## CdMg3SeTe3 in #38
PBEsol results
hole effective mass mh* harmonically averaged over directions: 0.389 m₀
shear modulus (VRH average): 12.66 GPa
modulus of elasticity (Hill average): 34.35 GPa
maximum zone-centre phonon frequency ω_max of the modelled cell: 284.6 cm-1
mixing enthalpy with respect to Amm2 Cd4SeTe3 and Amm2 Mg4SeTe3: 11.77 meV per atom
Poisson's ratio νH in the Hill approximation: 0.356

## Janus SnSSe in P3m1
rev-vdW-DF2 results
hole effective mass mh* harmonically averaged over directions: 0.786 m₀

## InCdRbCl6 in #149
r2SCAN+SOC results
remark: doubtful
hole effective mass mh* harmonically averaged over directions: 5.219 m₀

## BaSr3Bi2S in I4mm
r2SCAN results
hole effective mass mh* harmonically averaged over directions: 0.330 m₀